compound & symmetry & case & theory & remark & result \\
\hline
isolated-molecule dissociation Ge(OH)(Me-amd) → Ge(OH) + Me-amd & - & Me-amd: N,N'-dimethylacetamidinato & CCSD(T)//ωB97X-D3(BJ) & not checked against measurements & bond dissociation energy at 0 K 3.72 eV \\
zero-bias MIM junction of FE Hf$_{0.5}$Zr$_{0.5}$O$_2$(001) (Pca2_1) with W(110) on both sides & - & 8 cation planes thick, ordered alloy, bcc W strained to fit the film, single domain, polarization counted from cubic fluorite, with Ge in place of all the outermost cations at its top interface, polarized toward the top interface & RPBE on r²SCAN+rVV10 geometries & not checked against measurements; an interface reacted & shift of the top interface's electron barrier from the stoichiometric interface's -0.60 eV \\
Cl loss from adsorbed SiCl$_4$ to give SiCl$_3$* and Cl* on the Co/Si termination of CoSi(100) after preadsorption of 3.4 PF$_3$/nm² & - & lateral cell area: 1.17 nm² & harmonic transition-state theory on optB88-vdW//rev-vdW-DF2 & the same calculation in rev-vdW-DF2 missed its lab check on clean surfaces' barriers; DFT didn't follow the whole path; may be too fast, as any rise to the separated fragments isn't counted & log10 of the forward rate constant in s⁻¹ (200 °C) 6.4; log10 of the forward rate constant in s⁻¹ (300 °C) 7.4; log10 of the forward rate constant in s⁻¹ (400 °C) 8.0 \\
rutile TiO2 & P42/mnm & Re on Ti's site, net spin 1 μB at charge +2 and 2 μB at charge +1, in a metastable form at charge +1 & HISS + one-dimensional multiphonon theory with HSE06 coupling & depends on the cell's size; other routes probably dominate; depends on where the coupling is taken; such values missed their lab check badly, and real capture can be far faster & direct multiphonon capture cross-section at 300 K (electron capture at charge +2) 1.1e-19 cm² \\
monoclinic HfO2 & P21/c & Lu on Hf's site next to Si on Hf's site, charge 0, spin 1/2, about C1 symmetry, nucleus: Hf with 7 O at 2.02 to 2.27 Å, 2.12 Å from the atom with the most spin & DD-PBE0 on HSE06 geometries & a lower, rearranged state exists & net spin on the atom (in its Voronoi cell) -0.015 electrons \\
substitutional nitrogen (N_O) near the interface in an amorphous Al$_2$O$_3$-on-InGa$_3$Zn$_2$O$_8$ stack, both layers amorphous & - & interface 1, depth 5.2 Å into a-Al$_2$O$_3$, 4 aluminum neighbors & r2SCAN & one site in one model; shallow levels aren't counted; includes a wider rearrangement of the stack; a more oxidized form may be more stable & stable charge with the Fermi level at the VBM of amorphous InGa3Zn2O8 5 e; stable charge with the Fermi level at the CBM of amorphous InGa3Zn2O8 -1 e \\
amorphous oxide with a metal composition of In:Ga:Zn = 1:4:1 & - & In atom (bonded to 7 O at 2.07 to 2.50 Å), defect-free, melt-quenched sample 5 & HSE06 on r²SCAN geometries & such values missed their lab check, which had only other elements; a learned potential made the glass & quadrupole coupling C_Q of ¹¹⁵In 192 MHz \\
reaction Cu(hfac)2* → Cu(hfac)* + hfac* on Al-terminated θ-CuAl2(001) precovered with 21.9 Cu per nm² & - & 1.83 nm² cell, hfac: hexafluoroacetylacetonate & harmonic transition-state theory on RPBE//rev-vdW-DF2 & the surface itself rearranges; counts from the reactant's rearranged layer; the layer is metastable; only an estimate, as no saddle converged; may be too fast, as any rise to the separated fragments isn't counted & log10 of the reaction probability per collision from the gas (300 °C) -7.7 \\
amorphous oxide with a metal composition of In:Ga:Zn = 1:2:1 & - & O atom (of a hydroxyl; neighbours Ga at 1.88 Å (which has 4 O), Zn at 2.07 Å (4 O); H at 0.969 Å; 0.97 Å from the defect) at interstitial H (charge -1; as a hydroxyl; nearest metals Ga at 2.4 Å, Zn at 2.6 Å, In at 3.0 Å, Ga at 3.1 Å and Ga at 3.5 Å) & LAK ΔSCF on r²SCAN geometries & a learned potential made the glass; it may ionize in a larger cell; metals trap two of the electrons, and in HSE06 such forms are almost never as stable as charge +1; without the cell's charged background, about 0.2 eV higher per unit of positive charge & core-level O 1s binding-energy shift (relative to its element's mean in the defect-free film) 1.92 eV \\
gaseous GeHFCl2 & - & name: dichlorofluorogermane & G0W0@ωB97X-D3(BJ)//ωB97X-D3(BJ) & not checked against measurements & binding energy of occupied level 9 (counted from the highest, with levels of like energy grouped) 25.5 eV; binding energy of occupied level 10 (counted from the highest, with levels of like energy grouped) 26.2 eV; binding energy of occupied level 11 (counted from the highest, with levels of like energy grouped) 36.7 eV \\
substitutional Be on the W site in amorphous Ta$_{40}$W$_{35}$Si$_{25}$ & - & mean value over the sites sampled & RPBE on r²SCAN geometries & not checked against measurements; a learned potential made the glass; only 2 sites gave a value & substitution energy (against bulk Be and bulk W) 0.15 eV \\
splitting of surface-bound H$_2$O$_2$ into 2 surface-bound OH fragments on the (111) face of iridium already carrying 2.9 CH$_2$CHCH$_2$ per square nanometer & - & lateral cell area: 1.03 nm² & harmonic transition-state theory on rev-vdW-DF2 & this method missed its lab check on clean surfaces' barriers; any barrier to entering the layer is left out & log10 of the reaction probability per collision from the gas (300 °C, if the layer doesn't block it) 0.0 \\